DFT results

HSE predicts that neutral antisite sulfur on the tin sublattice (S_{Sn}) in SnZnCu₂S₄ (P-42c, no. 112) (32-atom cell) (remark: doubtful: the run may have ended in a false, metastable or unconverged electronic or spin state) has a computed widest band gap in the vicinity of the Fermi level of 0.611 eV and a computed HOMO-LUMO energy gap ΔE_HL of 0.000 eV.
GGA-PBEsol gives S substituting for Se (site 2 of 2) in Sc4BiAsSe2 (P2/m) (1 in 8) a substitutional energy of -0.70 eV.
r²SCAN predicts that TiZr₂N₃ (P-62c, no. 190) has a formation enthalpy of -1.59 eV atom⁻¹.
HSE12s gives a neutral rhodium interstitial (Rhᵢ) in Rh₃TiZr₂ (Immm, no. 71) (36-atom cell) a density of states within about 0.4 eV of the Fermi energy of 0.431 states/eV per atom.
r²SCAN+D4 gives a sheet of Mg2Al2Se3Te2 (P-3m1) (1 layer) a conduction band minimum below the vacuum level of 2.89 eV.
r²SCAN predicts that Pd₅Ti₃ (P4/mmm, no. 123) has a density of states within about 0.4 eV of the Fermi energy of 0.695 states/eV per atom.
r²SCAN predicts that a neutral Sc vacancy in K2Sc2Bi2Se (I4/mmm) (35-atom cell) (remark: doubtful: the cell, or its vacuum, may be too small for this result) has a maximum host-atom displacement of 0.509 Å.
LDA (VWN) gives a (10-10) slab of SnTi₂ (about 8 Å thick) a density of states within about 0.2 eV of the Fermi energy of 1.239 states/eV per atom.